DFT results

According to r2SCAN+D4, Ir₂Ac₄I [R3̄m] has a density of 9.32 g cm⁻³, a signed distance to the hull of all other phases (positive above) of 11 meV/atom and a total DOS at the Fermi energy of 0.56 per eV per atom.
At the rev-vdW-DF2 level, Zr₃NaTe₆ [P3̄m1] shows a density of 6.06 g cm⁻³, a signed distance to the hull of all other phases (positive above) of -2 meV/atom and a total DOS at the Fermi energy of 0.38 per eV per atom.
At the r²SCAN level, Pt₂LuSi₂ [I4/mmm] shows a density of 12.34 g cm⁻³, a signed distance to the hull of all other phases (positive above) of 62 meV/atom, an atomization energy per atom of 6.02 eV per atom and a total DOS at the Fermi energy of 0.52 per eV per atom.
At the r2SCAN0 level, Ba24Sr7YbO32 [R3m] shows a density of 5.92 g cm⁻³ and a signed distance to the hull of all other phases (positive above) of 56 meV/atom.
According to r²SCAN, Pb₃Fe₁₃ [Pm3̄m] has a density of 9.96 g cm⁻³, a signed distance to the hull of all other phases (positive above) of 277 meV/atom, an atomization energy per atom of 4.04 eV per atom and a total DOS at the Fermi energy of 0.55 per eV per atom.
According to r²SCAN, Ga₅NiGd [P4/mmm] has a density of 7.72 g cm⁻³, a signed distance to the hull of all other phases (positive above) of 36 meV/atom, an atomization energy per atom of 3.74 eV per atom and a total DOS at the Fermi energy of 0.39 per eV per atom.
According to GGA-PBEsol, Ti3IrN [Imma] has a density of 8.74 g cm⁻³, a signed distance to the hull of all other phases (positive above) of -12 meV/atom and a total DOS at the Fermi energy of 0.43 per eV per atom.
At the r²SCAN level, CrPb₁₁Cs₁₂Br₂₄Cl₁₂ [P1̄] shows a density of 4.68 g cm⁻³, a signed distance to the hull of all other phases (positive above) of 19 meV/atom and an atomization energy per atom of 3.08 eV per atom.